Computed values

| Formula | Symmetry | Case | Method | Remark | Result |
|---|---|---|---|---|---|
| bare Ge(100) in the p(2×2) buckled-dimer reconstruction | - | N atom (bonded to 2 C and Zr, and to Ge of the surface; one of 2 alike) of intact adsorbed ZrCp(NMe2)3, 0.78 nm⁻² coverage | HSE06 ΔSCF on r²SCAN+rVV10 geometries | its lab check passed, but had no case like this | BE(N 1s) relative to E_vac of the surface prior to adsorption (single-line experimental calibration) 404.18 eV |
| •N≡Si2Ga dangling bond with an added F, near the interface of Si3N4 on polar-face Al0.25Ga0.75N | - | 1.1 Å inside a-Si3N4, from interface 1, the metal face (0001) of Al0.25Ga0.75N against Si3N4 | TASK | one site in one model; a lower structure may be missing; the passivant doesn't stay bonded at the defect; the defect moves or rebonds away from this site; the same calculation in HSE06 missed its lab check | defect transition level (-1/-2) above EV of Al0.25Ga0.75N 2.01 eV |
| Ru(0001) + 1/4 ML O (hcp hollows, 2×2) | - | band of the antisymmetric C-H stretch of CH3 bonded to N (the higher in wavenumber of 2 such; one mode per cell) at the reacting site after the step SiMe3(NMe2) → SiMe3* + NMe2*, simulation cell of 1.0 nm² | r²SCAN+rVV10 | such values missed their lab check in r2SCAN+rVV10; the product may have lower forms | harmonic normal-mode frequency 3087 cm^-1; anharmonic frequency (Morse estimate) 2955 cm^-1; harmonic wavenumber after deuteration (H → D) 2287 cm^-1 |
| originally bare VN(100) in which 6.0 N per nm² were replaced by 3 Cl apiece | - | removal of one surface atom as VCl(g), cell area 0.67 nm² | RPBE//r²SCAN+rVV10 | not checked against measurements; a rebuilt layer, which a real surface needn't reach; an upper bound; its electronic state is in doubt | minimum removal energy over the sites sampled, any ligands coming from the surface 3.90 eV |
| Re diffusion along the coincident-site Mo(110)/Si3N4(0001) heterointerface (β-Si3N4) | - | near-coincidence 15:2 cell, rotated through 19.5°, Si3N4 layer under 3.6% and 1.5% in-plane strain | PBEsol | the same calculation in r2SCAN missed its lab check; an idealized interface | segregation energy relative to the most stable site in bulk Mo (negative = favourable) -0.45 eV |
| the reaction SiH2I2* → SiHI2* + H* on Co/Si-terminated CoSi(100) precovered with 1.9 (Cp) per nm² | - | 1.56 nm² cell | harmonic transition-state theory on optB88-vdW//rev-vdW-DF2 | the same calculation in rev-vdW-DF2 missed its lab check on clean surfaces' barriers | log10 of the reverse rate coefficient in s⁻¹ per surface site at 300 °C, for unit coverages of the reacting species 10.0; log10 of the reactive sticking coefficient at 300 °C, neglecting site blocking by the layer 0.0 |
| α-quartz silicon dioxide | #154 | Zr-Li pair (Zr(Si)–Li(i)), charge 0, spin 1/2, about C2 symmetry, nucleus: O with 1 Si at 1.58 Å, 1 Li at 1.82 Å and 1 Zr at 2.08 Å, 2.08 Å from the atom with the most spin, mean of 2 alike | HSE06 | - | l = 1 component of the spin population in the atom's PAW sphere 0.013 electrons |
| a-InZnO (In:Zn = 1:3) | - | In atom (bonded to 6 O; 2.46 Å from the defect) at interstitial H (charge +1; as a hydroxyl; nearest metals Zn at 2.4 Å, In at 2.5 Å, Zn at 2.5 Å, In at 2.6 Å and Zn at 3.0 Å) | r2SCAN | not checked against measurements; a learned potential made the glass; without the cell's charged background, about 0.2 eV higher per unit of positive charge; with the core hole its sign may differ | In 1s binding energy shift without final-state effects, relative to the In average in the defect-free film 0.18 eV; change in the atom's initial-state In 1s binding energy on introducing the defect 0.04 eV |
| gas-phase ion-pair formation e⁻ + AsMe2(OtBu) → AsMe2⁻ + OtBu⁺ (rearranged) + e⁻ | - | - | B2GP-PLYP-D3(BJ)//ωB97X-D3(BJ) | not checked against measurements | thermochemical reaction threshold ΔE(0 K) 8.39 eV |
| (0001)-oriented wurtzite ZnO between short-circuited oxygen-terminated IrO2(101) electrodes | - | 8 cation planes thick, rutile IrO2 strained to fit the film, abrupt single-domain model, planes counted from the interface that the polarization points away from | r²SCAN+rVV10 | not checked against measurements | plane-resolved DOS at E = EF in cation plane no. 1 0.080 per eV per cation; plane-resolved DOS at E = EF in cation plane no. 2 0.030 per eV per cation; plane-resolved DOS at E = EF in cation plane no. 3 0.0015 per eV per cation; plane-resolved DOS at E = EF in cation plane no. 4 0.00024 per eV per cation; plane-resolved DOS at E = EF in cation plane no. 5 0.00024 per eV per cation; plane-resolved DOS at E = EF in cation plane no. 6 0.00099 per eV per cation |
| decomposition of *Rh(CH2CHCH2)3 to *Rh(CH2CHCH2)2 and *CH2CHCH2 on CO-modified Rh(211) (CO coverage 7.3 nm⁻²) | - | A = 1.78 nm² | harmonic transition-state theory on r²SCAN+rVV10//rev-vdW-DF2 | the same calculation in rev-vdW-DF2 missed its lab check on clean surfaces' barriers; an adsorbed state may be short-lived; the slab's lower magnetic state isn't used; may be too fast, as any rise to the separated fragments isn't counted | base-10 logarithm of the forward reaction rate constant in s⁻¹ at 200 °C 12.5; base-10 logarithm of the forward reaction rate constant in s⁻¹ at 300 °C 12.5; base-10 logarithm of the forward reaction rate constant in s⁻¹ at 400 °C 12.5 |
| a 3-atom Nb cluster on β-Si3N4(10-10) with 4.5 NH2 and 4.5 NH per nm² | - | lowest form found, unreacted with the surface | rev-vdW-DF2 | the same calculation in r2SCAN+rVV10 missed its lab check; rests on an intact structure that is metastable against reacting with the surface; the flat form isn't level | Eb/n relative to isolated adatoms (positive = attractive) 2.46 eV; ΔE per atom relative to bulk metal 3.06 eV |
| gas-phase dissociation VH(vinyl)3 → VH(vinyl)2 + C2H3 | - | - | PBE0-D3(BJ)//ωB97X-D3(BJ) | not checked against measurements | D_0 2.10 eV |
| short-circuited IrO2(100)/Pca2_1-Hf0.5Zr0.5O2(001)/IrO2(100) heterostructure with each electrode terminated by its O plane | - | 8 cation planes thick, ordered alloy, rutile IrO2 strained to fit the film, abrupt single-domain model, polarization counted from cubic fluorite, with 1/2 N added for each outermost cation at its top interface, polarized toward the top interface | PBEsol on r²SCAN+rVV10 geometries | the same calculation in HSE06 missed its lab check | electron barrier Φe at the interface with negative bound polarization charge 3.05 eV; Φn (P pointing toward the interface) 2.31 eV; hole Schottky barrier height with polarization pointing away from the interface 0.94 eV; hole barrier height for polarization directed toward the interface 1.68 eV |
| HF2⁻-induced Ge-H bond rupture in the GeH(SiH3)2-H cluster of SiGe, with NH4⁺, in water | - | direct mechanism with no adduct intermediate, 3 additional explicit waters, preformed etchant complex at 1 mol/L | PBE0-D3(BJ)/SMD//B3LYP-D4 | this method missed its lab check; ωB97M-V's barriers for Ge and SiGe are far above those from measured etch rates | ΔG‡ at 25 °C (maximum rise in G from the reactants or any prior minimum) 132.1 kJ mol⁻¹; lg(k/s⁻¹) per bond from Eyring theory at 25 °C and c(preassociated etchant) = 1 mol/L -10.4 |
| Co2Si | Pnma | antisite disorder, long-range order parameter 0.91, where 1 is ordered and 0 random, begun with parallel moments, atoms at rest, averaged over directions, two spin channels in parallel | PBEsol + Kubo-Greenwood | not checked against measurements; may be somewhat high, as the method gives the perfect crystal a resistivity too; spin mixing could raise it; unreliable and perhaps mostly an artifact, as the method gives even the perfect crystal a sizable resistivity; the host has few or slow carriers, so it may be off severalfold; any ferromagnetism of this host is weak, and may not be real | residual resistivity ρ0 132 μΩ·cm |
| N on Si's site with added H near the interface of SiO2 on Si0.75Ge0.25(001) strained to Si | - | at a depth of 3.8 Å in the Si0.75Ge0.25 from interface 1 | HISS | one site in one model; the passivant doesn't stay bonded at the defect; not checked against measurements | energy released on binding a free H atom, with the defect in charge state 0 both before and after 3.15 eV; H binding energy Eb (free-atom reference, EF at the Si0.75Ge0.25 VBM, positive = bound) 3.15 eV; energy cost of removing the bound H as a free atom with EF at mid-gap of Si0.75Ge0.25 3.15 eV; H binding energy Eb (free-atom reference, positive if bound, EF at the Si0.75Ge0.25 CBM) 2.69 eV |
| theta-aluminium oxide | #12 | Hf-Mg pair (Hf(Al)–Mg(Al)), charge +1, spin 1/2, on the Al site with 6 O at a mean 1.93 Å and the Al site with 6 O at a mean 1.93 Å, about C1 symmetry, nucleus: O with 3 Al at 1.76 to 1.89 Å, 2.93 Å from the atom with the most spin | HSE06 | HSE06, which gave the structure, may spread the hole too far | ¹⁷O isotropic hyperfine coupling constant -6.24 MHz; axial component of the ¹⁷O hyperfine tensor, (A∥ − A_iso)/2 -6.78 MHz; ¹⁷O CQ 2.43 MHz; η_EFG 0.28; atomic spin population (Voronoi partitioning) 0.037 electrons; Ns↑ − Ns↓ in the atom's PAW sphere 0.001 electrons |
| InP (indium(III) phosphide) | #216 | In-site Ga in the core of the 90° In-core Shockley partial, Burgers vector 1/6⟨112⟩, line along ⟨110⟩, glide plane (111), core structure: glide set, with the double-period reconstruction, one defect per 16.7 Å of line | r2SCAN | this method missed its lab check in Si | segregation energy to the dislocation for charge state 0, sign chosen so that positive means attraction 0.17 eV |
| La2O3(0001) (hexagonal, hydroxylated, 10.0 OH/nm²) | - | band of the O-H stretch of weakly hydrogen-bonded OH bonded to two La (one mode per cell) at the reacting site before the step O-H* + MoO2Cl2 → O-MoO2Cl* + HCl, simulation cell of 1.2 nm² | rev-vdW-DF2 | one of several forms of this termination | mean internuclear distance r of the bonds taking part in the stretch 0.972 angstrom |
| amorphous oxide with a metal composition of In:Ga:Zn = 5:1:6 | - | In atom (bonded to 5 O; to 6 O without the defect; 3.14 Å from the defect) at interstitial H (charge -1; as H on metal; nearest metals Zn at 1.7 Å, Zn at 1.9 Å, In at 2.3 Å, Zn at 2.5 Å and Zn at 3.1 Å) | HSE06 on r²SCAN geometries | such values missed their lab check, which had only other elements; a learned potential made the glass; usually not the lowest form at this charge; includes a lasting rearrangement of the glass | ¹¹⁵In C_Q 205 MHz |
| amorphous In-Ga-Zn oxide (In:Ga:Zn = 1:4:1) | - | O atom (bonded to 2 Ga and 1 Zn; 3.59 Å from the defect) at interstitial H (charge -1; as H on metal; nearest metals Ga at 1.7 Å, Zn at 1.9 Å, Zn at 2.6 Å, Ga at 3.1 Å and Ga at 3.3 Å) | r2SCAN | such values missed their lab check; a learned potential made the glass; usually not the lowest form at this charge | C_Q (e²qQ/h) of ¹⁷O 4.74 MHz; quadrupolar asymmetry 0.65 |
| ordered Hf0.5Zr0.5O2 | #7 | F-H pair (F(O)–H(i)), at an O site coordinated by 1 Hf and 2 Zr (mean distance 2.11 Å), magnetic moment 1 μB in charge state +1 and 0 μB in charge state 0, metastable configuration in charge state +1 | DD-r²SCAN | one charge is never the lowest (negative U); such barriers missed their lab check, and real ones can be far lower | classical barrier for electron capture at charge state +1 (configuration-coordinate diagram) 0.79 eV; ΔEb for e⁻ capture (Marcus), initial charge state +1 0.64 eV |
| amorphous oxide with a metal composition of In:Ga:Zn = 3:2:1 | - | O atom (bonded to 2 In and 2 Ga; 3.95 Å from the defect) at an O vacancy holding two H (charge +2; as one H on metal and a hydroxyl; the missing O was bonded to 2 In and 1 Ga; nearest metals In at 2.0 Å, In at 2.1 Å, Ga at 2.8 Å, Ga at 3.0 Å and Ga at 3.4 Å) | r2SCAN | not checked against measurements; a learned potential made the glass; without the cell's charged background, about 0.2 eV higher per unit of positive charge; with the core hole its sign may differ | O 1s binding energy shift without final-state effects, relative to the O average in the defect-free film 0.19 eV; change in the atom's initial-state O 1s binding energy on introducing the defect -0.11 eV |